Compound  Symmetry  System  Theory  Remark  Result
InPd4Sb3  -  (010)-cut slab, ~11 Å thick, indexed on the ordered crystal's axes, outermost Sb replaced by P  mBEEF  -  average DOS within approximately ±0.2 eV of the Fermi level 0.381 states/eV per atom
monoclinic Y3Cu4Zn2  #12  (010) slab, 6.4 Å thin film  vdW-DF3-opt2  -  average DOS within approximately ±0.2 eV of the Fermi level 0.718 states/eV per atom
GdNiO3  Pnma  (100) surface, 8.2 Å film  r²SCAN  -  average DOS within approximately ±0.2 eV of the Fermi level 0.148 states/eV per atom; spin polarisation of the electronic states near the Fermi level 84.97 %; largest on-site spin moment 6.925 μB
tetragonal Hf5In  #123  (110) slab, 6.6 Å thin film  r²SCAN  -  average DOS within approximately ±0.2 eV of the Fermi level 1.066 states/eV per atom
HfPdSi  P21/m  (010) surface, 5.8 Å film  HSE  -  average DOS within approximately ±0.2 eV of the Fermi level 0.385 states/eV per atom
tetragonal IrCo2Al  #123  (110) slab, 3.7 Å thin film  r²SCAN  -  average DOS within approximately ±0.2 eV of the Fermi level 0.481 states/eV per atom; spin polarisation of the electronic states near the Fermi level 4.14 %; largest on-site spin moment 1.785 μB
ZrTi4Fe5  P4/mmm  (110) surface, 6.3 Å film  r²SCAN  doubtful  average DOS within approximately ±0.2 eV of the Fermi level 0.835 states/eV per atom; spin polarisation of the electronic states near the Fermi level -28.99 %; largest on-site spin moment 2.423 μB
cubic TiTcCoSn  #216  (110) slab, 4.3 Å thin film  GGA-PBEsol  -  average DOS within approximately ±0.2 eV of the Fermi level 1.057 states/eV per atom; spin polarisation of the electronic states near the Fermi level -31.12 %; largest on-site spin moment 0.389 μB
monoclinic ZrCoSi  #11  (010) slab, 5.7 Å thin film  r²SCAN  -  average DOS within approximately ±0.2 eV of the Fermi level 0.822 states/eV per atom
tetragonal Co2AgCu  #139  (100) slab, 8.9 Å thin film  HISS  doubtful  average DOS within approximately ±0.2 eV of the Fermi level 0.214 states/eV per atom; spin polarisation of the electronic states near the Fermi level 11.06 %
PbTe2  I4/mcm  (100) surface, 6.9 Å film  r²SCAN  -  average DOS within approximately ±0.2 eV of the Fermi level 0.098 states/eV per atom
orthorhombic HfTa3Si2  #42  -  GGA-PBEsol  -  average DOS within approximately ±0.2 eV of the Fermi level 0.567 states/eV per atom
rhombohedral CuGeAsS  #160  -  r2SCAN+SOC  -  average DOS within approximately ±0.2 eV of the Fermi level 0.050 states/eV per atom
hexagonal YAuSi  #186  (11-20) slab, 10.6 Å thin film  r²SCAN  -  average DOS within approximately ±0.2 eV of the Fermi level 0.293 states/eV per atom
tetragonal Ag8Sb  #139  -  r²SCAN  -  average DOS within approximately ±0.2 eV of the Fermi level 0.256 states/eV per atom
Ta9Nb2  C2/m  (100) surface, 7.7 Å film  r²SCAN  -  average DOS within approximately ±0.2 eV of the Fermi level 1.150 states/eV per atom